pristine monoclinic HfO2(-111), Cl atom (bonded to Zr, and to Hf of the surface; one of 2 alike) of intact adsorbed ZrCl4, coverage 0.76 per nm² | HSE06 ΔSCF on r2SCAN+rVV10 geometries (remark: its lab check passed, but had no case like this; partly dissociated, with a bond stretched by over 18%) | chlorine 2p3/2 ionisation energy referred to the adsorbate-free surface's vacuum level after calibration against a single measured line 203.79 eV